Computed values

[DFT (r2SCAN)] (001)-oriented Ni₃Bi₂S₂ surface (C2/m, #12), nonmagnetic calculation: E_vac − E_F = 4.46 eV
[DFT (PBE)] (111)-oriented La₂AgIn surface (Fm3̄m, #225): E_vac − E_F = 2.95 eV
[DFT (PBE)] (0001)-oriented NaPa₂As₃ surface (P3̄m1, #164): E_vac − E_F = 2.24 eV
[DFT (PBE)] ThGeS (I4/mmm), (001) surface: E_vac − E_F = 3.95 eV
[r²SCAN+rVV10] YZrSb (I4/mmm), (001) surface: E_vac − E_F = 2.52 eV
[DFT (r2SCAN)] Th2Ru2Al (Immm), (001) surface: E_vac − E_F = 2.65 eV
[r²SCAN+rVV10] (021)-oriented ε-Au₃In surface: E_vac − E_F = 4.79 eV
[DFT (PBE)] (221)-oriented Pa₃Ta surface (Pm3̄m, #221): E_vac − E_F = 3.33 eV